Computed values

crystal & space group & functional & result \\
\hline
trigonal cesium sodium nickel chloride (Cs₂NaNiCl₆) & P3̄m1 & r2SCAN+U+rVV10 & calculated band gap 0.00 eV \\
orthorhombic europium titanium oxide (Eu₂TiO₅) & Pnma & r2SCAN & gap slope with pressure 12.3 meV/GPa; calculated gap slope with log volume -1.67 eV; calculated least direct gap slope with log volume -1.67 eV; log moment slope with log volume 0.13; hydrostatic bulk modulus 135 GPa \\
monoclinic Y₄SiPSe₂ & P2/m & r2SCAN & bulk modulus 79 GPa \\
monoclinic rhodium titanium telluride (RhTi₂Te₄) & C2/m & r2SCAN & net moment 0.00 μB per atom \\